crystal & space group & system & functional & remark & result \\
\hline
polar orthorhombic (Pca21) ZrO2 with Sm on 6.25% of the cation sites and compensating vacancies on 1.56% of the O sites & - & stress-free, one quasi-random Zr30Sm2O63 cell, uniform polarization reversal with the polar and spacer layers swapping roles & DFT (r2SCAN) & not checked against measurements & switching barrier 32.6 meV per formula unit; energy of the reversed state relative to the start, with the dopants left in place 18.7 meV per formula unit; spontaneous polarization (half the charge switched along c) 44.5 μC/cm² \\
gas-phase reaction ScCl3(NH3) → ScCl3 + NH3 & - & - & a collision-limit estimate on PBE0-D3(BJ) & not checked against measurements & log10 of an upper bound on the high-pressure rate constant in s⁻¹ (200 °C) 0.2; log10 of an upper bound on the high-pressure rate constant in s⁻¹ (300 °C) 3.1; log10 of an upper bound on the high-pressure rate constant in s⁻¹ (400 °C) 5.1 \\
H$_{2}$O at the H-terminated 4H-SiC(000$\bar{1}$) surface, one H atom per topmost C & - & molecular adsorption, coverage 1.02 nm⁻² & RPA+rSE@PBEsol//r2SCAN+rVV10 & not checked against measurements & adsorption energy (negative if bound) -0.14 eV \\
clean (0001) surface of ruthenium & - & F atom (in F5Mo; bonded to Mo, and to Ru of the surface; F-Mo 2.11 Å, F-surface Ru 2.16 Å; one of 2 alike) of the adsorbed product of the step MoF6 → MoF5* + F*, θ = 0.99 nm⁻² & r2SCAN on r2SCAN+rVV10 geometries & the product may have lower forms & Bader charge of F (ground state) -0.67 e; Bader charge of F (with the core hole, counting its charge) -0.03 e; adsorbate's gain of Bader electrons with the core hole (which overstates the charge transfer) 0.58 \\
α-gallium oxide & R$\bar{3}$c, rhombohedral & Cl interstitial defect & DFT (r2SCAN) & the guest may have taken a host atom's site & distance from the Cl atom to its nearest neighbour, Ga (charge -1) 2.20 Å \\
pristine CoSi$_{2}$(111) terminated by a complete Si–Co–Si triple layer & - & Cl atom (bonded to Hf, and to Si of the surface; one of 2 alike) of intact adsorbed HfCl4, θ = 0.91 nm⁻² & r2SCAN+rVV10 & at best metastable, as a reacted form is lower & bond length Cl-Hf 2.53 Å; bond length Cl-Si (to the surface) 2.32 Å; height above the adsorbate-free surface's top heavy atom 2.2 Å \\
Al(CH$_{3}$)$_{2}$F on the (321) surface of molybdenum & - & - & detailed balance with unit sticking on rev-vdW-DF2 & this method missed its lab check on binding energies & log10 of the desorption rate constant in s⁻¹ (200 °C) -6.4; log10 of the desorption rate constant in s⁻¹ (300 °C) -2.0; log10 of the desorption rate constant in s⁻¹ (400 °C) 1.0 \\
a free-standing (001) film of 6 cation layers cut from polar orthorhombic (Pca21) ZrO2 & - & polar axis c, with 1 H2O taken up on each face and 1 × (H⁺ taken off on the positive face and H⁺ added on the negative face) per 27 Å² cell & r2SCAN+rVV10 & not checked against measurements; sensitive to the arrangement of H; the k-mesh can miss a band edge & ionisation energy (polarization's positive face) 6.82 eV; ionisation energy (polarization's negative face) 5.85 eV; electron affinity (polarization's positive face) 2.79 eV; electron affinity (polarization's negative face) 1.82 eV; computed band gap (counting any surface states) 4.02 eV \\
(001)-oriented SrRuO$_{3}$/P4mm-PbZr$_{0.5}$Ti$_{0.5}$O$_{3}$/SrRuO$_{3}$ heterostructure with SrO-terminated electrodes under short-circuit boundary conditions & - & 17 cation planes thick, ending in (Zr,Ti)O2, ordered alloy, cubic perovskite SrRuO3 strained to fit the film, abrupt single-domain model, planes counted from the interface that the polarization points away from & r2SCAN+rVV10 & not checked against measurements & density of states at the Fermi level in cation plane 7 2.6e-07 per eV per cation; density of states at the Fermi level in cation plane 8 1.7e-07 per eV per cation; density of states at the Fermi level in cation plane 9 1.6e-07 per eV per cation; density of states at the Fermi level in cation plane 10 5.7e-08 per eV per cation; density of states at the Fermi level in cation plane 11 1.8e-06 per eV per cation; density of states at the Fermi level in cation plane 12 1.5e-06 per eV per cation \\
the gas-phase reaction Al(CH2CHCH2)I2 → AlHI2 + CH2CCH2 & - & - & transition-state theory on ωB97M-V//PBE0-D3(BJ) with Lindemann falloff & this method missed its lab check on main-group rates & log10 of the rate constant in s⁻¹ (300 °C, in 100 Pa of N2) -4.1 \\
OH-terminated amorphous Ta$_{2}$O$_{5}$ (4.7 OH nm⁻²) & - & reaction O-H* + HfCl4 → O-HfCl3* + HCl, 1.27 nm² supercell & optB88-vdW//r2SCAN+rVV10 & not checked against measurements; one patch of a glass that a learned potential made; other bonds change too; the slab has a lower form & reaction energy (from the separated reactants to the separated products) -1.43 eV; desorption energy of the gaseous product 0.33 eV \\
gaseous [Zn(NEtMe)2]2 & - & - & PBE0-D3(BJ) & - & shortest Zn-N distance (centre to ligand) 1.831 Å; longest Zn-N distance (centre to ligand) 2.048 Å; intrinsic atomic orbital charge on the central Zn 1.37 e; Bader charge on the central Zn 1.10 e; distance between the two central atoms 2.804 Å \\